a single Ir adatom on Ir(111) with Cu in a quarter of its top layer / transition-state theory on PBEsol with r2SCAN+rVV10's prefactor (remark: not checked against measurements; the added element's arrangement is assumed; the prefactor is assumed, and may be tenfold off) / exchange rate per path with a surface atom at 25 °C: 2.9e-14 s⁻¹ / exchange rate per path with a surface atom at 100 °C: 4.9e-09 s⁻¹ / exchange rate per path with a surface atom at 250 °C: 0.0044 s⁻¹ / exchange rate per path with a surface atom at 400 °C: 8.8 s⁻¹
InN (P6₃mc, hexagonal), V_N at the (10-10) IDB*, charge +1 / PBEsol on r2SCAN geometries (remark: not checked against measurements) / segregation energy at the site closest to the fault plane (negative = bound): -0.205 eV
amorphous In-Ga-Zn oxide (In:Ga:Zn = 1:1:2), In atom (neighbours O at 2.09, 2.16, 2.19, 2.25, 2.27 and 2.29 Å; nearest metal Zn at 3.01 Å; 4.41 Å from the defect) at an O vacancy (charge +1; the missing O was bonded to 1 Ga and 3 Zn; nearest metals Ga at 1.8 Å, Zn at 2.1 Å, Zn at 2.2 Å, Zn at 2.2 Å and In at 2.9 Å) / HSE06 on r2SCAN geometries (remark: not checked against measurements; a learned potential made the glass; it may ionize in a larger cell; this method's Ga and In couplings were 30 to 70% too small in two measured radicals; the isotropic part lacks core polarization; this form is never the stable one in HSE06) / isotropic hyperfine constant A_iso of ¹¹⁵In: 80.9 MHz / smallest-magnitude principal value of the ¹¹⁵In hyperfine tensor: 79.5 MHz / intermediate-magnitude principal value of the ¹¹⁵In hyperfine tensor: 79.8 MHz / ¹¹⁵In A-tensor principal value (largest by absolute value): 83.3 MHz
*AlHF → *AlF + *H on Al₃Ti(110) (Al-terminated) / rev-vdW-DF2 / dTS(Al-H), breaking bond: 2.49 Å / ν‡ (magnitude of the imaginary frequency, fixed slab): 358 cm^-1 / net atomic Bader charges summed over the adsorbate in the transition state: -0.94 e / zero-point energy correction to the forward activation energy: -0.05 eV
tetragonal (P42/nmc) ZrO2 with Si on 6.25% of the cation sites and Sn on 6.25% of the cation sites, stress-free, one quasi-random Zr28Si2Sn2O64 cell / HSE06 (remark: not checked against measurements; the tetragonal cell is distorted, and is tetragonal only on average) / calculated electronic band gap (counting any defect levels): 5.3 eV
amorphous In-Ga-Zn oxide (In:Ga:Zn = 1:3:2), Ga atom (bonded to 5 O; 3.18 Å from the defect) at an O vacancy holding one H (charge -1; as H on metal; the missing O was bonded to 3 Ga; nearest metals Ga at 1.4 Å, In at 2.1 Å, Zn at 2.4 Å, Ga at 3.3 Å and Ga at 3.4 Å) / LAK on r2SCAN geometries (remark: such values missed their lab check; a learned potential made the glass; metals trap two of the electrons, and in HSE06 such forms are almost never as stable as charge +1) / C_Q(⁷¹Ga): 20.7 MHz
gaseous InClI2⁺, doublet, cation of: chlorodiiodoindium / ωB97X-D3(BJ) / zero point energy (ZPE): 0.066 eV
reaction Mo(CH3NCH2)(N(CH3)2)* → Mo(N(CH3)2)* + CH3NCH2* on Si-terminated Mo3Si(110) / optB88-vdW//rev-vdW-DF2 (remark: the same calculation in rev-vdW-DF2 missed its lab check) / reaction barrier measured from the adsorbed reactant: 1.17 eV
bare CoSi2(111), ending in a Si-Co-Si trilayer, O atom (bonded to H and Si, and to Si of the surface) of intact adsorbed SiMe3(OH), coverage 0.91 per nm² / r2SCAN on r2SCAN+rVV10 geometries / ground-state partial charge on O from Bader analysis: -1.55 e / Bader atomic charge q(O) in the core-hole final state, hole charge counted: -1.05 e / increase in the adsorbate's Bader electron population with the core hole (an overestimate of the charge transfer): 0.41
otherwise clean (110)-oriented GaAs surface, reaction H* + H* → H2(g) (recombinative desorption) at two top atoms that surface each other across a trough (Ga-H and As-H), 1.35 nm² cell / transition-state theory on r2SCAN+rVV10 (remark: this method missed its lab check on barriers) / common logarithm of the reaction rate constant over the barrier (s⁻¹) at T = 400 °C: 8.5 / common logarithm of the reaction rate constant over the barrier (s⁻¹) at T = 550 °C: 9.3 / common logarithm of the reaction rate constant over the barrier (s⁻¹) at T = 700 °C: 9.9
non-crystalline InGaZnO₄, O atom (neighbours Ga at 1.89 Å (which has 4 O), Zn at 1.95 Å (4 O), In at 2.30 Å (6 O), In at 2.50 Å (5 O); 3.98 Å from the defect) at an O vacancy (charge +2; the missing O was bonded to 3 In and 1 Zn; nearest metals In at 2.1 Å, Zn at 2.2 Å, In at 2.4 Å, In at 2.9 Å and Ga at 3.0 Å) / r2SCAN with a full core hole (remark: such values missed their lab check; a learned potential made the glass) / oxygen K-edge absorption threshold shift ΔE relative to the same atom in the absence of the defect: -0.67 eV / shift in the center of gravity of the O K-edge absorption relative to the same atom without the defect: -0.37 eV
Ta (Im-3m, cubic), cobalt diffusion by exchange with a vacancy, on Ta's site, paired with a vacancy of Ta / optB86b-vdW on r2SCAN geometries / m_Co at the TS: 0.74 μB
C (Fd-3m), V on C's site, charge +1, V relaxed off the site / r2SCAN + T-matrix (remark: not checked against measurements) / phonon-scattering resonance frequency f_res: 8.9 THz
4H-SiC (P63mc), As on Si's site next to a vacancy of Si, in the lowest form on its migration path / r²SCAN (remark: a rival form or path lies close; not checked against measurements) / defect relaxation volume in charge state +1 at EF = E_VBM: -6.1 Å^3 / defect relaxation volume in charge state +1 at EF = E_CBM: -5.7 Å^3
gas-phase dissociative electron attachment e⁻ + AsH2(iPr) → AsH2 + iPr⁻ / B2GP-PLYP-D3(BJ)//ωB97X-D3(BJ) (remark: not checked against measurements) / 0 K thermochemical threshold energy: 2.76 eV
(011) TiSi₂ surface (Fddd, orthorhombic), outer planes as cut: Si2/Si2/Ti2/Si2 at depths of 0.0/1.0/2.0/3.0 Å, axes: 4.8 × 8.3 × 8.5 Å / RPBE//rev-vdW-DF2 (remark: not checked against measurements) / work function Φ: 4.7 eV [observed: TiSi2 (Fddd): work function 3.95 eV]